Compound  System  Functional  Remark  Mixing enthalpy ΔH_mix with respect to SnSSe and GeSSe in the same 2D structure [meV/atom]
SnGe3S4Se4  sheet  revPBE  doubtful: it includes the strain energy of another functional's geometry  15.41